Calculated properties

monoclinic YV<sub>4</sub>Mn<sub>3</sub>O<sub>12</sub> (yttrium vanadium manganese oxide) (C2/m, No. 12) was studied in PBE+U, where its heat of formation equals -2.51 eV atom⁻¹.
Within DFT-PBE, CuLi3B4C4 (#10) is found to have a heat of formation of -0.25 eV atom⁻¹.
Within DFT-PBEsol, tetragonal RbAg<sub>3</sub>BrICl<sub>2</sub> (P4/mmm, No. 123) is found to have a heat of formation of -0.60 eV atom⁻¹.
Within SevenNet-l3i5 (machine-learned potential), trigonal CuCdZnO<sub>3</sub> (copper cadmium zinc oxide) (P3m1, No. 156) is found to have a heat of formation of -0.90 eV atom⁻¹.
Mn2PCl (P4mm) was studied in rev-vdW-DF2, where its heat of formation equals -0.22 eV atom⁻¹.
hexagonal PtSTe (P-6m2, No. 187) was studied in DFT (r2SCAN) (remark: doubtful: it includes the strain energy of another functional's geometry), where its heat of formation equals 0.06 eV atom⁻¹.
trigonal Ga<sub>3</sub>AsSb<sub>2</sub> (P3m1, No. 156) was studied in SevenNet-0 (machine-learned potential), where its heat of formation equals -0.19 eV atom⁻¹.
trigonal Ge<sub>3</sub>P<sub>4</sub> (P31c, No. 159) was studied in DFT (LDA), where its heat of formation equals 0.15 eV atom⁻¹.